Crystal  Case  Theory  Remark  Result
AlMe2Cl adsorbed on a free monolayer of h-BN  coverage 0.74 per nm², intact  CCSD(T)-corrected RPA+rSE//r2SCAN+rVV10  not checked against measurements; counts from the monomer, though the vapour can be largely dimers  E$_{ads}$ (negative for stable adsorption) -0.53 eV
polar Pca2₁ ZrO$_{2}$ containing Ba on 3.12% of cation sites together with compensating O-site vacancies on 1.56% of O sites  (001) film at -2% biaxial strain, one quasi-random Zr31BaO63 cell, uniform polarization reversal with oxygen crossing the cation planes, through Pbcm  DFT (PBEsol)  the same calculation in r2SCAN+rVV10 missed its lab check; real films switch at far lower fields  forward-switching intrinsic E$_{c}$, from the steepest gradient of the energy–polarization path 18.1 MV/cm; theoretical intrinsic coercivity from the steepest slope of the polarization-reversal path, backward 15.9 MV/cm
gas-phase dissociative ionization e⁻ + Si(allyl)H3 → Si(allyl)H2 + H⁺ + 2 e⁻  -  ωB97M-V//ωB97X-D3(BJ)  not checked against measurements  0 K thermochemical threshold energy 17.38 eV
single H2O inserted into amorphous In-Ga-Zn oxide (3:1:1 cation ratio) as an intact molecule or an OH pair  at a site beside a void where it rests at charge 0 as two hydroxyls, with O bonded to In at 2.15 Å, In at 2.18 Å, Zn at 2.24 Å, and O bonded to In at 2.12 Å, In at 2.29 Å  HSE06 (relaxed in HSE06)  a learned potential made the glass; not checked against measurements, and a related check on crystals missed; one site in one model  energy of the dissociated state (two OH groups) relative to the molecular state -0.49 eV
HF + SiH(OH)$_{2}$(SiH$_{3}$) → SiF(OH)$_{2}$(SiH$_{3}$) + H$_{2}$ (in water)  undissociated molecules at 1 mol/L in pure water, no explicit solvent  r2SCAN-D4/SMD//B3LYP-D4  checked against only a few measurements; the continuum hydrates HF too weakly  reaction Gibbs energy Δ$_{r}$G at 25 °C -134.8 kJ/mol
one gallium atom substituting for nickel in the uppermost plane of the nickel-terminated (100) face of delta-Ni$_{2}$Si  axes b < a < c  BEEF-vdW on rescaled rev-vdW-DF2 geometries  the same calculation in rev-vdW-DF2 missed its lab check on pure metals; the clean slab may be magnetic  formation energy of substitutional Ga on the Ni site relative to GaH$_{3}$(g) − 3/2 H$_{2}$(g) and ferromagnetic Ni(s) -1.62 eV
HfO$_{2}$ in non-crystalline form  one N2 molecule, at one cell's bottleneck, in a ring of 5 Hf and 5 O atoms, centred 1.69 Å from the nearest atom of the undisturbed glass, closest contact N to O 2.11 Å  rev-vdW-DF2 on r2SCAN+rVV10 geometries  not checked against measurements; a learned potential made the glass; bonds of the glass change; for the intact gas, which may also react with the glass; a lower path may be missing  activation energy for permeation, from the gas phase to the top of the easiest path through the glass 4.69 eV; diffusion activation energy E$_{D}$ (maximum along the most favourable pathway through the glass, measured from the most stable site) 2.54 eV
gallium nitride  F$_\text{i}$–H$_\text{i}$ center, in its lowest form at each charge  r2SCAN meta-GGA  not checked against measurements  lowest eigenvalue of the elastic dipole tensor in charge state 0 (positive for lattice expansion) 11.0 eV; intermediate principal elastic dipole component, charge 0 (sign convention: positive = expansive) 11.6 eV; largest principal value of the elastic dipole tensor in charge state 0 (positive for lattice expansion) 24.2 eV